Calculated properties

At the r²SCAN+rVV10 level, Ir(111) on Al2SiO5(001) (andalusite structure) (remark: this method failed a lab check: a work of adhesion's change between two substrates) shows a work of separation W$_{sep}$ of 1.11 J m-2, a min(W$_{sep}$, 2γ_metal) of 1.11 J m-2 and a contact angle of 128 deg.
At the r²SCAN+rVV10 level, a Mg(0001)/TiAl-terminated Ti$_3$AlC(001) stack shows a work of separation W$_{sep}$ of 1.93 J m-2, a min(W$_{sep}$, 2γ_metal) of 1.33 J m-2, a contact angle of 0 deg and an interfacial separation of 2.28 angstrom.
At the r²SCAN+rVV10 level, Pm-3m RbCaF3(110) on Pnma Sb2S3(100) shows a work of separation W$_{sep}$ of 0.29 J m-2, a shortest interatomic distance across the interface of 2.36 angstrom and an interface dipole (ID) of -0.25 eV.
According to r²SCAN+rVV10, bilayer SnI2 has an ideal work of separation of 0.185 J m-2, an interlayer shear stiffness of 8.8 GPa/nm and an interlayer gap between outermost atomic planes of 3.326 angstrom.
At the r²SCAN+rVV10 level, ScNiBi(110) (F$\bar{4}$3m) on Mg$_2$Si(110) (Fm$\bar{3}$m) shows a work of separation W$_{sep}$ of 1.91 J m-2, a shortest interatomic distance across the interface of 2.41 angstrom and an interface dipole (ID) of 0.34 eV.
At the r²SCAN+rVV10 level, InPO$_4$(010) (Cmcm) on PdSe(110) (P4$_2$/mbc) shows a work of separation W$_{sep}$ of 0.66 J m-2, a shortest interatomic distance across the interface of 2.09 angstrom and an interface dipole (ID) of 1.62 eV.
According to r²SCAN+rVV10, R-3m Bi3Se4(0001) on R-3m Bi2Se3(0001) (remark: this method failed a lab check: work of separation) has a work of separation W$_{sep}$ of 0.32 J m-2.
At the r²SCAN+rVV10 level, Ti(0001) on ThO2(111) (fluorite structure) (remark: this method failed a lab check: a work of adhesion's change between two substrates) shows a work of separation W$_{sep}$ of 2.02 J m-2, a min(W$_{sep}$, 2γ_metal) of 2.02 J m-2 and a contact angle of 99 deg.
According to r²SCAN+rVV10, P63/mmc Hf3Al3C5(0001) on P-3m1 La2O3(0001) (remark: this method failed a lab check: work of separation) has a work of separation W$_{sep}$ of 1.41 J m-2.
At the r²SCAN+rVV10 level, Na$_2$O(110) (Fm$\bar{3}$m) on AlSb(110) (F$\bar{4}$3m) shows a work of separation W$_{sep}$ of 1.31 J m-2, a shortest interatomic distance across the interface of 1.72 angstrom and an interface dipole (ID) of -1.69 eV.
At the r²SCAN+rVV10 level, B$_{13}$C$_2$(01$\bar{1}$5) (R$\bar{3}$m) on TiAlN$_2$(001) (P4/mmm) [rock salt (100)] shows a work of separation W$_{sep}$ of 3.05 J m-2, a shortest interatomic distance across the interface of 1.54 angstrom and a ΔΦ (B$_{13}$C$_2$ relative to TiAlN$_2$) of 3.15 eV.
According to r²SCAN+rVV10, I4/mmm KAgO(110) on Pmc21 AlInN2(110) [wurtzite (10-10)] has a work of separation W$_{sep}$ of 0.99 J m-2, a shortest interatomic distance across the interface of 2.30 angstrom and an interface dipole (ID) of -3.23 eV.